Simulation summary

ZrNb2Mn (space group P4/mmm) by r2SCAN meta-GGA => heat of formation 0.12 eV per atom